Computed values

- P63/mmc AlTi4N3(0001) on F-43m InP(110): r2SCAN+rVV10 (remark: this method failed a lab check: work of separation) work of separation 2.99 J m-2
- P-6m2 LiPd(0001) on Cmce KO(111), fit 2: r2SCAN+rVV10 shortest interatomic distance across the interface 3.08 Å, dipole-induced potential shift at the interface 3.08 eV
- P63/mmc Ru(10-10) on P63/mmc SrAgP(10-10): r2SCAN+rVV10 with HSE06 band edges (remark: this method failed a lab check: a barrier's change between two metals on one substrate) n-SBH 1.32 eV, p-SBH -0.375 eV
- film of cubic Cs2TeCl6(111) on cubic Si(111): r2SCAN+rVV10 shortest interatomic distance across the interface 2.13 Å
- CuHfSiAs (P4/nmm), (001) surface plane: r²SCAN E_surf 1.45 J m-2
- Zr-Ti-Ni compound ZrTi2Ni (Cmcm): r²SCAN bulk modulus B0 126 GPa
- vertical InOBr/GeS heterostructure of monolayers: r2SCAN+rVV10 with HSE06 band edges CBO (InOBr − GeS) -1.20 eV
- film of trigonal SiTe2(10-10) on bcc Mo(111): r2SCAN+rVV10 work of separation 3.27 J m-2, shortest interatomic distance across the interface 2.50 Å, contact potential difference (CPD) 0.723 eV
- FeGe/Si(111) contact: r2SCAN with HSE06 band edges n-SBH 0.457 eV, p-SBH 0.662 eV
- film of cubic Cs2GeF6(111) on cubic SrCl2(111), lattice match 2: r2SCAN+rVV10 work of separation 0.131 J m-2, shortest interatomic distance across the interface 3.23 Å, dipole-induced potential shift at the interface -0.0996 eV
- amorphous Al0.5Ti0.5O1.07N0.46 on GaN: dielectric-dependent PBE0 (remark: a learned potential made the glass) calculated insulator band gap 4.10 eV
- In0.5Ga0.5Sb/In0.6875Al0.3125As0.5Sb0.5 (substrate: GaSb(001)): HSE06 + spin-orbit coupling CBO (In0.6875Al0.3125As0.5Sb0.5 − In0.5Ga0.5Sb) -0.138 eV, VBO (In0.5Ga0.5Sb − In0.6875Al0.3125As0.5Sb0.5) 0.484 eV, calculated band gap Eg of In0.5Ga0.5Sb 0.328 eV, calculated band gap Eg of In0.6875Al0.3125As0.5Sb0.5 0.674 eV